Within ωB97M-V/SMD//B3LYP-D4, the transition state in the aqueous cleavage of the Ge-H bond of GeH3-H by water (3 further explicit waters, in pure water, direct path with no adduct; at this point: Ge-O forms, Ge-H breaks and 4 H transfers) is found to have a bond order (Wiberg) of the Ge–H linkage to the departing fragment of 0.54, an IAO charge on the central Ge atom of 0.58 e, an IAO atomic charge on the departing H atom of -0.29 e and a WBI of the forming Ge–O bond of 0.39.
the intermediate in the aqueous oxidation of the Ge-H bond of Ge(SiH3)2F-H (a cluster model of SiGe) by peracetic acid (3 further explicit waters, etchant at 1 mol/L, multistep oxidation; at this point: adduct) was studied in ωB97M-V/SMD//B3LYP-D4, where its bond order (Wiberg) of the Ge–H linkage to the departing fragment equals 0.94, its IAO charge on the central Ge atom equals 0.50 e, its IAO atomic charge on the departing H atom equals -0.08 e and its Wiberg bond index of the newly formed Ge–O bond equals 0.20.
Within ωB97M-V/SMD//B3LYP-D4, the transition state in the aqueous cleavage of the Ge-H bond of GeH(GeH3)2-H (a cluster model of germanium) by F⁻ with NH4⁺ (3 further explicit waters, etchant at 1 mol/L, its parts already together, direct path with no adduct; at this point: Ge-F forms, Ge-H breaks and H transfer) is found to have a bond order (Wiberg) of the Ge–H linkage to the departing fragment of 0.23, an IAO charge on the central Ge atom of 0.52 e, an IAO atomic charge on the departing H atom of -0.27 e and a WBI of the forming Ge–F bond of 0.45.
the transition state in the aqueous oxidation of the Ge-H bond of Ge(GeH3)3-H (a cluster model of germanium) by H2O2 (3 further explicit waters, etchant at 1 mol/L, one-step oxidation; at this point: Ge-O forms, H-O forms, Ge-H breaks, O-O breaks and 4 H transfers) was studied in ωB97M-V/SMD//B3LYP-D4 (remark: probably too high, as this functional overestimates saddles with a long O-O bond), where its bond order (Wiberg) of the Ge–H linkage to the departing fragment equals 0.63, its IAO charge on the central Ge atom equals 0.06 e, its IAO atomic charge on the departing H atom equals 0.05 e and its WBI of the forming Ge–O bond equals 0.12.
the first intermediate in the aqueous cleavage of the Ge-H bond of GeH(GeH3)F-H (a cluster model of germanium) by OH⁻ (3 further explicit waters, etchant at 1 mol/L, associative path; at this point: adduct) was studied in ωB97M-V/SMD//B3LYP-D4, where its bond order (Wiberg) of the Ge–H linkage to the departing fragment equals 0.93, its IAO charge on the central Ge atom equals 0.71 e, its IAO atomic charge on the departing H atom equals -0.11 e and its Wiberg bond index of the newly formed Ge–O bond equals 0.52.
Within ωB97M-V/SMD//B3LYP-D4, the intermediate in the aqueous cleavage of the Ge-H bond of Ge(SiH3)F2-H (a cluster model of SiGe) by F⁻ (3 further explicit waters, etchant at 1 mol/L, associative path; at this point: adduct) is found to have a bond order (Wiberg) of the Ge–H linkage to the departing fragment of 0.90, an IAO charge on the central Ge atom of 1.12 e and an IAO atomic charge on the departing H atom of -0.12 e.
Within ωB97M-V/SMD//B3LYP-D4, the transition state in the aqueous cleavage of the Ge-H bond of Ge(GeH3)2(SiH3)-H (a cluster model of SiGe) by water (3 further explicit waters, in pure water, direct path with no adduct; at this point: Ge-O forms, Ge-H breaks and 4 H transfers) is found to have a bond order (Wiberg) of the Ge–H linkage to the departing fragment of 0.52, an IAO charge on the central Ge atom of 0.20 e, an IAO atomic charge on the departing H atom of -0.30 e and a WBI of the forming Ge–O bond of 0.35.
the transition state in the aqueous cleavage of the Ge-H bond of GeH(GeH3)2-H (a cluster model of germanium) by HF (6 further explicit waters, etchant at 1 mol/L, direct path with no adduct; at this point: Ge-F forms, Ge-H breaks and H transfer) was studied in ωB97M-V/SMD//B3LYP-D4, where its bond order (Wiberg) of the Ge–H linkage to the departing fragment equals 0.41, its IAO charge on the central Ge atom equals 0.42 e, its IAO atomic charge on the departing H atom equals -0.24 e and its WBI of the forming Ge–F bond equals 0.31.
Within ωB97M-V/SMD//B3LYP-D4, the transition state in the aqueous cleavage of the Ge-H bond of Ge(SiH3)3-H (a cluster model of SiGe) by water (3 further explicit waters, in pure water, direct path with no adduct; at this point: Ge-O forms, Ge-H breaks and H transfer) is found to have a bond order (Wiberg) of the Ge–H linkage to the departing fragment of 0.52, an IAO charge on the central Ge atom of 0.13 e, an IAO atomic charge on the departing H atom of -0.30 e and a WBI of the forming Ge–O bond of 0.35.